Crystal; Space group; Case; Method; Result
monoclinic K11Bi5O12; Cm; -; r2SCAN+rVV10; "D_calc 4.67 g/cm^3; E_hull (compound itself excluded from the hull) 36 meV/atom; E_coh 3.52 eV per atom"
tetragonal NaLiCuAsS4; I-4; -; r2SCAN+rVV10; "shear modulus μ 14.8 GPa; modulus of elasticity 39.6 GPa"
orthorhombic aluminium telluride; Imm2; -; r2SCAN+rVV10 with independent particles and HSE06's gap, at long wavelengths; "Δn(ω→0) in the IPA 0.084; index of refraction n(λ → ∞) at the independent-particle level 2.68"
TlVCl6; C2/c; (20-3) surface; r2SCAN+rVV10; surface energy 0.2 J/m²
orthorhombic CsTi4Ge2Si2Te4; Cmm2; spin-orbit: if heavy; the bands' velocities (r2SCAN, with PBEsol's spin-orbit correction); ħω_p (r2SCAN, incl. any SOC correction) 2.60 eV
rhombohedral Ag2PdO3; R32; -; HSE06 hybrid DFT; theoretical lowest direct bandgap 1.49 eV
trigonal Mg12SeS22; P3; temperature: 300, mass of: Se, mass: 32.1; Boltzmann equation in the hybrid HSE06, with Se's mass set to 32.1; "average κL at 300 K (HSE06 BTE, one element's mass modified) 2.62 W/(m·K); largest eigenvalue of the κl tensor at 300 K (Peierls–Boltzmann equation, HSE06, mass of one species rescaled) 2.79 W/(m·K); lowest directional κL at 300 K from the HSE06 phonon Boltzmann transport equation with one element's mass modified 2.26 W/(m·K); lattice thermal conductivity anisotropy ratio κ_max/κ_min at 300 K (BTE, HSE06, one element's mass changed) 1.23; average isotopically pure lattice thermal conductivity at 300 K (BTE, HSE06, atomic mass of one element changed) 2.64 W/(m·K); average fractional linewidth Γ/ω at T = 300 K from the HSE06 phonon BTE with a fictitious mass for one atomic species 1.97 %"
monoclinic Te4S; C2; -; r2SCAN+rVV10; "D_calc 5.65 g/cm^3; E_hull (compound itself excluded from the hull) 15 meV/atom; E_coh 2.60 eV per atom"